Relaxed structures from a DFT study of Ti substituting for Si at the coincidence interface of tetragonal WSi2(110) with Ta-terminated WC-type TaN(0001)

They can include metastable forms and reference structures, such as a clean host or a free molecule. Learned potentials proposed many of the starting structures, and made any amorphous part.

A slab (N27Si47Ta36TiW24), relaxed in r2SCAN with the first 30 atoms held:
135
Lattice="9.0291 0 0 4.4596 7.8509 0 0 0 35.37" pbc="T T F"
N 3.087 0.066 13.647
N 4.555 2.67 13.633
N 7.56 2.696 13.634
N 5.983 5.327 13.565
N 9.033 5.284 13.633
N 0.057 0.073 13.676
N 6.062 0.069 13.683
N 1.55 2.692 13.656
N 3.017 5.288 13.671
Ta 4.52 4.399 15.024
Ta 7.423 4.5 14.988
Ta 6.052 7.072 15.049
Ta 6.108 1.781 15.085
Ta 9.1 1.89 15.107
Ta 10.508 4.349 15.133
Ta 9.045 6.99 15.101
Ta 3.102 1.817 15.178
Ta 12.052 7.009 15.187
Si 5.632 5.585 17.247
Si 7.836 1.638 17.416
Si 10.167 2.918 17.395
Si 5.564 3.06 17.352
Si 10.132 5.704 17.4
Si 7.736 6.951 17.38
W 1.064 0.369 17.514
W 5.571 0.404 17.495
W 7.966 4.25 17.503
W 3.317 4.338 17.486
Si 3.318 1.665 17.698
Si 12.384 6.914 17.69
Ta 3.048 1.815 6.507
Ta 6.058 1.813 6.505
Ta 9.068 1.814 6.508
Ta 4.533 4.432 6.502
Ta 7.545 4.431 6.5
Ta 10.555 4.432 6.508
Ta 9.032 7.049 6.506
Ta 12.04 7.049 6.509
Ta 6.021 7.05 6.503
N 0.047 0.07 7.974
N 3.06 0.07 7.971
N 6.07 0.068 7.974
N 1.536 2.686 7.975
N 4.545 2.684 7.97
N 7.556 2.684 7.97
N 3.02 5.305 7.973
N 6.031 5.304 7.964
N 9.044 5.304 7.97
Ta 7.542 4.43 9.348
Ta 3.046 1.812 9.363
Ta 6.055 1.812 9.359
Ta 9.066 1.813 9.363
Ta 4.53 4.43 9.351
Ta 10.552 4.43 9.363
Ta 6.018 7.049 9.354
Ta 9.03 7.048 9.361
Ta 12.037 7.048 9.367
N 0.042 0.069 10.807
N 3.061 0.074 10.802
N 6.072 0.065 10.808
N 1.539 2.682 10.812
N 4.541 2.679 10.798
N 7.556 2.681 10.795
N 3.016 5.309 10.805
N 6.028 5.305 10.781
N 9.045 5.303 10.796
Ta 3.053 1.81 12.245
Ta 6.062 1.812 12.227
Ta 9.066 1.81 12.241
Ta 4.524 4.433 12.204
Ta 7.535 4.431 12.198
Ta 10.55 4.431 12.241
Ta 9.032 7.042 12.232
Ta 6.013 7.054 12.212
Ta 12.038 7.048 12.255
Si 6.731 1.042 19.738
W 4.484 2.36 19.748
Si 2.207 3.66 19.738
Si 6.736 3.658 19.701
Si 4.466 4.963 19.726
Si 8.975 4.958 19.728
W 6.71 6.263 19.734
Si 8.945 7.577 19.741
Si 2.202 1.022 19.799
W 8.992 2.334 19.751
W 11.206 6.27 19.76
Si 4.454 7.582 19.8
W 1.102 0.379 22.024
W 5.611 0.383 22.013
Si 3.357 1.697 22.026
Si 7.869 1.698 22.018
Si 5.596 2.998 22.029
Si 10.102 2.997 22.017
W 3.333 4.309 22.01
W 7.845 4.307 22.006
Si 5.59 5.616 22.02
Si 10.096 5.617 22.036
Si 7.818 6.914 22.011
Si 12.332 6.92 22.034
Si 2.219 1.032 24.314
Si 6.734 1.033 24.299
W 4.467 2.342 24.275
W 8.99 2.341 24.273
Si 2.206 3.653 24.296
Si 6.726 3.655 24.282
Si 4.449 4.959 24.299
Si 8.965 4.959 24.286
W 6.701 6.274 24.274
W 11.217 6.269 24.277
Si 4.446 7.584 24.311
Si 8.949 7.578 24.296
W 5.618 0.377 26.525
Si 5.588 2.994 26.547
W 3.328 4.313 26.526
W 7.843 4.306 26.491
W 1.091 0.377 26.551
Si 3.356 1.695 26.61
Si 7.864 1.695 26.581
Si 10.116 2.987 26.622
Si 5.583 5.614 26.58
Si 10.092 5.616 26.563
Si 7.818 6.934 26.622
Si 12.344 6.926 26.59
W 4.515 2.369 28.723
W 8.943 2.378 28.739
W 6.709 6.216 28.739
W 11.216 6.27 28.693
Si 6.726 0.989 28.836
Si 6.762 3.677 28.764
Si 4.407 4.973 28.836
Si 8.96 4.957 28.813
Ti 2.244 1.047 29.031
Si 2.242 3.689 28.976
Si 4.486 7.608 28.989
Si 9 7.592 28.976

A slab (N27Si47Ta36TiW24), relaxed in r2SCAN with the first 30 atoms held:
135
Lattice="9.0291 0 0 4.4596 7.8509 0 0 0 35.37" pbc="T T F"
N 3.087 0.066 13.647
N 4.555 2.67 13.633
N 7.56 2.696 13.634
N 5.983 5.327 13.565
N 9.033 5.284 13.633
N 0.057 0.073 13.676
N 6.062 0.069 13.683
N 1.55 2.692 13.656
N 3.017 5.288 13.671
Ta 4.52 4.399 15.024
Ta 7.423 4.5 14.988
Ta 6.052 7.072 15.049
Ta 6.108 1.781 15.085
Ta 9.1 1.89 15.107
Ta 10.508 4.349 15.133
Ta 9.045 6.99 15.101
Ta 3.102 1.817 15.178
Ta 12.052 7.009 15.187
Si 5.632 5.585 17.247
Si 7.836 1.638 17.416
Si 10.167 2.918 17.395
Si 5.564 3.06 17.352
Si 10.132 5.704 17.4
Si 7.736 6.951 17.38
W 1.064 0.369 17.514
W 5.571 0.404 17.495
W 7.966 4.25 17.503
W 3.317 4.338 17.486
Si 3.318 1.665 17.698
Si 12.384 6.914 17.69
Ta 3.047 1.815 6.507
Ta 6.058 1.813 6.505
Ta 9.068 1.814 6.508
Ta 4.533 4.432 6.502
Ta 7.545 4.431 6.5
Ta 10.555 4.432 6.508
Ta 9.032 7.049 6.506
Ta 12.04 7.049 6.509
Ta 6.021 7.05 6.503
N 0.047 0.07 7.974
N 3.06 0.07 7.972
N 6.07 0.068 7.974
N 1.536 2.686 7.975
N 4.545 2.684 7.97
N 7.556 2.684 7.97
N 3.02 5.305 7.973
N 6.031 5.304 7.965
N 9.044 5.304 7.97
Ta 7.542 4.43 9.349
Ta 3.046 1.812 9.363
Ta 6.055 1.812 9.359
Ta 9.066 1.813 9.363
Ta 4.53 4.43 9.352
Ta 10.552 4.43 9.363
Ta 6.018 7.048 9.354
Ta 9.03 7.048 9.361
Ta 12.037 7.048 9.368
N 0.042 0.069 10.807
N 3.061 0.074 10.802
N 6.072 0.065 10.808
N 1.539 2.682 10.812
N 4.541 2.679 10.798
N 7.556 2.681 10.795
N 3.016 5.309 10.805
N 6.028 5.305 10.781
N 9.045 5.303 10.796
Ta 3.053 1.81 12.245
Ta 6.063 1.811 12.227
Ta 9.066 1.81 12.241
Ta 4.524 4.433 12.204
Ta 7.534 4.431 12.198
Ta 10.55 4.431 12.242
Ta 9.032 7.042 12.232
Ta 6.013 7.054 12.212
Ta 12.038 7.048 12.255
Si 6.733 1.042 19.738
W 4.486 2.361 19.748
Si 2.209 3.661 19.74
Si 6.737 3.658 19.703
Si 4.469 4.963 19.726
Si 8.976 4.958 19.728
W 6.712 6.265 19.734
Si 8.948 7.578 19.743
Si 2.205 1.023 19.801
W 8.995 2.333 19.751
W 11.208 6.27 19.76
Si 4.456 7.582 19.801
W 1.105 0.378 22.032
W 5.616 0.385 22.011
Si 3.365 1.7 22.029
Si 7.869 1.699 22.016
Si 5.602 2.999 22.033
Si 10.105 3 22.015
W 3.338 4.31 22.008
W 7.847 4.306 22.002
Si 5.593 5.612 22.018
Si 10.099 5.617 22.034
Si 7.824 6.912 22.009
Si 12.336 6.92 22.037
Si 2.228 1.034 24.301
Si 6.753 1.013 24.318
W 4.482 2.347 24.277
W 8.991 2.355 24.268
Si 2.213 3.645 24.288
Si 6.728 3.653 24.289
Si 4.444 4.98 24.317
Si 8.964 4.955 24.294
W 6.717 6.262 24.269
W 11.199 6.256 24.264
Si 4.454 7.585 24.316
Si 8.948 7.583 24.288
W 5.574 0.395 26.532
W 3.326 4.258 26.532
W 7.854 4.307 26.538
W 1.133 0.396 26.565
Si 3.367 1.696 26.58
Si 7.883 1.716 26.583
Si 5.602 2.997 26.588
Si 10.104 3 26.594
Si 5.615 5.612 26.583
Si 10.107 5.619 26.596
Si 7.829 6.909 26.594
Ti 12.351 6.925 26.676
W 4.484 2.345 28.718
W 8.979 2.354 28.732
W 6.712 6.248 28.733
W 11.182 6.243 28.803
Si 2.207 1.019 28.882
Si 6.725 0.975 28.851
Si 2.243 3.649 28.873
Si 6.745 3.66 28.897
Si 8.921 4.927 28.894
Si 4.4 4.97 28.852
Si 8.971 7.602 28.872
Si 4.499 7.608 28.994

A slab (N27Si47Ta36TiW24), relaxed in r2SCAN with the first 30 atoms held:
135
Lattice="9.0291 0 0 4.4596 7.8509 0 0 0 35.37" pbc="T T F"
N 3.087 0.066 13.647
N 4.555 2.67 13.633
N 7.56 2.696 13.634
N 5.983 5.327 13.565
N 9.033 5.284 13.633
N 0.057 0.073 13.676
N 6.062 0.069 13.683
N 1.55 2.692 13.656
N 3.017 5.288 13.671
Ta 4.52 4.399 15.024
Ta 7.423 4.5 14.988
Ta 6.052 7.072 15.049
Ta 6.108 1.781 15.085
Ta 9.1 1.89 15.107
Ta 10.508 4.349 15.133
Ta 9.045 6.99 15.101
Ta 3.102 1.817 15.178
Ta 12.052 7.009 15.187
Si 5.632 5.585 17.247
Si 7.836 1.638 17.416
Si 10.167 2.918 17.395
Si 5.564 3.06 17.352
Si 10.132 5.704 17.4
Si 7.736 6.951 17.38
W 1.064 0.369 17.514
W 5.571 0.404 17.495
W 7.966 4.25 17.503
W 3.317 4.338 17.486
Si 3.318 1.665 17.698
Si 12.384 6.914 17.69
Ti 1.512 0.929 4.498
Ta 3.075 1.83 6.532
Ta 6.056 1.824 6.503
Ta 9.035 1.832 6.538
Ta 4.542 4.424 6.499
Ta 7.535 4.425 6.498
Ta 10.555 4.453 6.481
Ta 6.02 7.013 6.532
Ta 9.052 7.037 6.48
Ta 12.026 7.04 6.48
N 0.043 0.067 7.96
N 3.065 0.068 7.958
N 6.07 0.065 7.96
N 1.538 2.69 7.962
N 4.57 2.698 7.981
N 7.528 2.7 7.981
N 3.018 5.306 7.959
N 6.032 5.271 7.976
N 9.047 5.305 7.957
Ta 3.048 1.813 9.367
Ta 6.055 1.808 9.363
Ta 9.065 1.814 9.368
Ta 4.528 4.431 9.355
Ta 7.545 4.431 9.353
Ta 10.552 4.428 9.358
Ta 6.019 7.047 9.359
Ta 9.029 7.048 9.356
Ta 12.039 7.048 9.362
N 0.042 0.069 10.805
N 3.062 0.074 10.8
N 6.073 0.063 10.806
N 1.54 2.683 10.81
N 4.542 2.679 10.799
N 7.556 2.682 10.796
N 6.028 5.304 10.781
N 9.047 5.304 10.794
N 12.043 5.31 10.803
Ta 3.053 1.81 12.245
Ta 6.063 1.811 12.228
Ta 9.066 1.81 12.241
Ta 4.524 4.433 12.205
Ta 7.535 4.431 12.199
Ta 10.55 4.432 12.24
Ta 9.033 7.041 12.231
Ta 6.014 7.054 12.212
Ta 12.038 7.048 12.254
Si 6.732 1.043 19.739
W 4.485 2.361 19.748
Si 2.208 3.66 19.738
Si 6.737 3.659 19.702
Si 4.468 4.964 19.727
Si 8.976 4.958 19.728
W 6.712 6.264 19.735
Si 8.946 7.578 19.741
Si 2.204 1.024 19.799
W 8.994 2.335 19.751
W 11.207 6.27 19.76
Si 4.455 7.582 19.799
W 1.104 0.38 22.024
W 5.614 0.386 22.012
Si 3.362 1.7 22.028
Si 7.871 1.7 22.017
Si 5.6 3 22.033
Si 10.105 2.998 22.018
W 3.337 4.31 22.009
W 7.847 4.308 22.007
Si 5.593 5.617 22.019
Si 10.095 5.617 22.035
Si 7.821 6.915 22.012
Si 12.334 6.921 22.031
Si 2.225 1.035 24.298
Si 6.739 1.036 24.292
W 4.471 2.344 24.285
W 8.987 2.353 24.273
Si 2.209 3.653 24.299
Si 6.728 3.656 24.3
Si 4.455 4.961 24.291
Si 8.963 4.957 24.293
W 6.71 6.264 24.273
W 11.215 6.268 24.267
Si 4.447 7.584 24.311
Si 8.951 7.58 24.299
W 1.078 0.369 26.485
W 5.622 0.377 26.518
W 3.331 4.315 26.518
W 7.844 4.306 26.532
Si 3.337 1.683 26.621
Si 7.876 1.696 26.589
Si 5.583 2.991 26.594
Si 10.129 2.966 26.613
Si 5.591 5.623 26.589
Si 10.089 5.613 26.559
Si 12.349 6.928 26.561
Si 7.807 6.954 26.614
W 4.461 2.337 28.727
W 8.999 2.362 28.736
W 6.724 6.27 28.736
W 11.237 6.281 28.666
Si 6.726 0.994 28.84
Si 6.745 3.667 28.831
Si 4.412 4.971 28.84
Si 8.99 4.973 28.839
Si 4.49 7.609 28.841
Si 2.23 3.721 28.872
Si 9.022 7.565 28.872

A slab (N27Si47Ta36TiW24, net moment 1.1 μB), relaxed in r2SCAN with the first 30 atoms held:
135
Lattice="9.0291 0 0 4.4596 7.8509 0 0 0 35.37" pbc="T T F"
N 3.087 0.066 13.647
N 4.555 2.67 13.633
N 7.56 2.696 13.634
N 5.983 5.327 13.565
N 9.033 5.284 13.633
N 0.057 0.073 13.676
N 6.062 0.069 13.683
N 1.55 2.692 13.656
N 3.017 5.288 13.671
Ta 4.52 4.399 15.024
Ta 7.423 4.5 14.988
Ta 6.052 7.072 15.049
Ta 6.108 1.781 15.085
Ta 9.1 1.89 15.107
Ta 10.508 4.349 15.133
Ta 9.045 6.99 15.101
Ta 3.102 1.817 15.178
Ta 12.052 7.009 15.187
Si 5.632 5.585 17.247
Si 7.836 1.638 17.416
Si 10.167 2.918 17.395
Si 5.564 3.06 17.352
Si 10.132 5.704 17.4
Si 7.736 6.951 17.38
W 1.064 0.369 17.514
W 5.571 0.404 17.495
W 7.966 4.25 17.503
W 3.317 4.338 17.486
Si 3.318 1.665 17.698
Si 12.384 6.914 17.69
Ti 1.536 0.94 4.465
Ta 3.069 1.827 6.527
Ta 6.056 1.815 6.503
Ta 9.042 1.827 6.529
Ta 4.535 4.429 6.5
Ta 7.541 4.429 6.497
Ta 10.554 4.447 6.484
Ta 6.019 7.021 6.523
Ta 9.045 7.041 6.483
Ta 12.028 7.042 6.484
N 0.043 0.067 7.962
N 3.063 0.068 7.96
N 6.069 0.067 7.962
N 1.536 2.69 7.964
N 4.565 2.696 7.978
N 7.535 2.696 7.977
N 3.019 5.305 7.96
N 6.032 5.279 7.972
N 9.045 5.304 7.958
Ta 3.047 1.813 9.368
Ta 6.055 1.81 9.362
Ta 9.065 1.813 9.368
Ta 4.529 4.431 9.355
Ta 7.544 4.431 9.352
Ta 10.552 4.429 9.358
Ta 6.019 7.048 9.359
Ta 9.029 7.048 9.355
Ta 12.038 7.048 9.362
N 0.041 0.068 10.805
N 3.062 0.073 10.8
N 6.072 0.064 10.806
N 1.539 2.683 10.81
N 4.542 2.679 10.8
N 7.556 2.681 10.796
N 6.028 5.304 10.782
N 9.046 5.303 10.794
N 12.044 5.309 10.803
Ta 3.053 1.81 12.245
Ta 6.063 1.811 12.228
Ta 9.066 1.811 12.241
Ta 4.524 4.433 12.205
Ta 7.535 4.431 12.198
Ta 10.55 4.432 12.24
Ta 9.033 7.041 12.23
Ta 6.014 7.054 12.212
Ta 12.038 7.048 12.254
Si 6.733 1.043 19.739
W 4.486 2.361 19.748
Si 2.208 3.661 19.738
Si 6.737 3.659 19.702
Si 4.468 4.964 19.727
Si 8.976 4.959 19.728
W 6.712 6.264 19.735
Si 8.946 7.578 19.741
Si 2.205 1.024 19.8
W 8.994 2.335 19.751
W 11.207 6.27 19.76
Si 4.455 7.583 19.799
W 1.105 0.38 22.024
W 5.614 0.387 22.012
Si 3.362 1.7 22.028
Si 7.872 1.7 22.017
Si 5.6 3.001 22.033
Si 10.105 2.999 22.018
W 3.338 4.311 22.009
W 7.848 4.308 22.007
Si 5.594 5.617 22.019
Si 10.096 5.617 22.036
Si 7.821 6.916 22.012
Si 12.335 6.922 22.031
Si 2.226 1.036 24.298
Si 6.74 1.038 24.292
W 4.472 2.345 24.285
W 8.987 2.354 24.273
Si 2.209 3.654 24.299
Si 6.729 3.657 24.3
Si 4.456 4.962 24.291
Si 8.964 4.958 24.293
W 6.711 6.265 24.273
W 11.216 6.269 24.267
Si 4.447 7.585 24.311
Si 8.952 7.581 24.299
W 1.079 0.37 26.485
W 5.623 0.379 26.518
W 3.332 4.316 26.518
W 7.845 4.308 26.532
Si 3.338 1.684 26.621
Si 7.877 1.697 26.589
Si 5.584 2.992 26.594
Si 10.13 2.967 26.614
Si 5.591 5.624 26.589
Si 10.09 5.614 26.559
Si 12.35 6.929 26.561
Si 7.808 6.955 26.614
W 4.463 2.339 28.728
W 8.999 2.364 28.736
W 6.725 6.271 28.736
W 11.238 6.282 28.666
Si 6.728 0.995 28.84
Si 6.746 3.668 28.831
Si 4.413 4.972 28.84
Si 8.991 4.974 28.839
Si 4.491 7.611 28.841
Si 2.231 3.722 28.872
Si 9.023 7.566 28.872
